{"formula": "CrTiF6", "sg": "P-1", "xc": "r2SCAN+U and HSE06", "frequency of the highest polar LO mode [cm⁻¹]": 711}
{"formula": "NaNbO2", "sg": "#194", "xc": "r²SCAN", "frequency of the highest polar LO mode [cm⁻¹]": 704}
{"formula": "Fe3Al2Si3", "sg": "#2", "xc": "r²SCAN", "frequency of the highest polar LO mode [cm⁻¹]": 522}
{"formula": "La5Y3O12", "sg": "#24", "xc": "r²SCAN", "frequency of the highest polar LO mode [cm⁻¹]": 568}
{"formula": "UB2O6", "sg": "#15", "xc": "r2SCAN and r2SCAN+rVV10", "frequency of the highest polar LO mode [cm⁻¹]": 1574}
{"formula": "Rb2Li2SiO4", "sg": "P-1", "xc": "r²SCAN", "frequency of the highest polar LO mode [cm⁻¹]": 996}
{"formula": "BiAl2S4", "sg": "#126", "xc": "r²SCAN", "frequency of the highest polar LO mode [cm⁻¹]": 528}
{"formula": "Mg6ZnVO8", "sg": "P4/mmm", "xc": "r2SCAN+U and HSE06", "frequency of the highest polar LO mode [cm⁻¹]": 696}